Computed values

When Ca3YTe4 (space group Cmmm) is calculated with DFT (PBEsol), the lattice constant a is 8.828 Å, the lattice constant b is 12.45 Å, the lattice constant c is 4.381 Å, the density is 4.963 g/cm³ and the mean distance to the nearest neighbour is 3.095 Å. We ran r2SCAN meta-GGA on In8Sn3 (space group C2/m) (remark: doubtful: the k-mesh, or the interpolation on it, may be too coarse) and found that its lattice constant a is 10.33 Å, its lattice constant b is 4.926 Å, its lattice constant c is 11.88 Å and its β of the conventional cell is 104.2 °.